Simulation summary

Compound	System	Method	Remark	Result
a single Ga adatom on Si(100)-(2×1), with one Cl on each dimer atom	-	HSE06//r2SCAN+rVV10	the same calculation in r2SCAN+rVV10 missed its lab check on barriers; may depend on the cell and k-mesh	hopping diffusion barrier in the easiest direction 0.250 eV
antipolar Pbca-ZrO2 with 3.12% of the host cations replaced by beryllium and 1.56% of the oxygen sites left vacant to compensate	Zr31BeO63 SQS supercell, one configuration, matched to the polar phase's (111) plane at +2% biaxial strain, own lowest-energy orientation	PBEsol	not checked against measurements	shortest edge of the pseudocubic cell 5.079 Å; middle edge of the pseudocubic cell 5.116 Å; longest edge of the pseudocubic cell 5.303 Å